We ran r²SCAN+rVV10 on the (11-20) surface of BaGeOsO6 (space group P312, trigonal) (slab thickness = 7.7 Å) (remark: doubtful: it includes the strain energy of another functional's geometry) and found that its surface energy is 0.65 J m⁻².